Q: What does r²SCAN give for Pd2Ag2Al in #139 (+4.5% [100]/[001] shear strain)?
A: The density of states within about 0.2 eV of the Fermi energy is 0.252 states/eV per atom, the E(ε) − E(0) is 5.902 meV/atom and the stress in shear is 2.762 GPa.

Task: estimate the SCAN result for Sc2CuSi2 in #127 (constrained to the Sc2AgSi2 lattice).
Answer: density of states within about 0.2 eV of the Fermi energy 0.472 states/eV per atom

Q: What does r²SCAN give for Mn2Ge in #194?
A: The density of states within about 0.2 eV of the Fermi energy is 0.501 states/eV per atom, the DOS spin polarization near EF is -23.37 % and the maximum local spin moment is 3.460 μ_B.

Task: estimate the BLYP result for Y3AlN in Pm-3m (+1.6% biaxial strain in the (111) plane, other dimensions held).
Answer: density of states within about 0.2 eV of the Fermi energy 0.443 states/eV per atom, E(ε) − E(0) 7.103 meV/atom and ⟨σ∥⟩ (tension positive) 2.951 GPa

Q: What does WC give for Ge5Si2C in #156 ([11-20] axis strained uniaxially by -0.75%)?
A: The density of states within about 0.2 eV of the Fermi energy is 0.088 states/eV per atom.

Task: estimate the WC result for ScPdAuSn in #216 (constrained to the ScPdCuSn lattice).
Answer: density of states within about 0.2 eV of the Fermi energy 0.389 states/eV per atom and Fermi-surface average of vF 6.378 10⁵ m/s

Task: estimate the r²SCAN result for TaCu5Al4 in P4/mmm.
Answer: density of states within about 0.2 eV of the Fermi energy 0.247 states/eV per atom

Q: What does r²SCAN give for Ta2NbIn in #123?
A: The density of states within about 0.2 eV of the Fermi energy is 0.519 states/eV per atom, the direction-averaged ωp is 3.784 eV, the basal-plane Drude plasma energy ħω_p is 4.086 eV, the direction-averaged ρλ is 16.82 10⁻¹⁶ Ω m² and the ρλ figure of merit for basal-plane transport is 14.44 10⁻¹⁶ Ω m².

Q: What does GGA-PBEsol give for LaCuIn2Si in #44?
A: The density of states within about 0.2 eV of the Fermi energy is 0.516 states/eV per atom.

Task: estimate the HSE result for ScAgAlSn in #47.
Answer: density of states within about 0.2 eV of the Fermi energy 0.264 states/eV per atom, Fermi-surface average of vF 9.049 10⁵ m/s, GH 45.32 GPa, Hill-averaged Young's modulus 115.0 GPa, Poisson's ratio (Voigt–Reuss–Hill average) 0.269 and polycrystalline longitudinal sound velocity 4.752 km/s

Q: What does r²SCAN give for Mo6RuAl in #200 (remark: doubtful: the average over energy may be far from the value at the Fermi level itself, and can even change the other way)?
A: The density of states within about 0.2 eV of the Fermi energy is 1.209 states/eV per atom.

Q: What does r²SCAN give for IrIn6 in #123 (at 4 GPa) (remark: doubtful)?
A: The density of states within about 0.2 eV of the Fermi energy is 0.441 states/eV per atom.

Q: What does GGA-PBEsol give for corundum-type V2O3 ([0001] axis strained uniaxially by +2.4%)?
A: The density of states within about 0.2 eV of the Fermi energy is 0.325 states/eV per atom and the maximum local spin moment is 0.868 μ_B.
When unstrained V2O3 (R-3c) is measured, the ordered moment is 1.2 μB (for V).

Q: What does PBEsol+SOC give for ZnSm2Y in P4mm (on the lattice of MgSm2Y)?
A: The density of states within about 0.2 eV of the Fermi energy is 4.543 states/eV per atom, the maximum local spin moment is 5.676 μ_B and the maximum absolute site-resolved orbital moment m_orb is 1.665 μ_B.

Q: What does r²SCAN give for ordered Hf0.75Ti0.25Ir in #44?
A: The density of states within about 0.2 eV of the Fermi energy is 0.591 states/eV per atom.

Task: estimate the WC result for WPt2Cu in #123.
Answer: density of states within about 0.2 eV of the Fermi energy 0.466 states/eV per atom and Fermi-surface average of vF 5.438 10⁵ m/s